## IrSbTe in P2<sub>1</sub>3, (111) in-plane biaxial strain of +2%
r²SCANh results
theoretical energy gap: 1.3 eV

## VNiSi in P6<sub>3</sub>/mmc
PBEsol+SOC results
density of states within about 0.2 eV of the Fermi energy: 0.958 states/eV per atom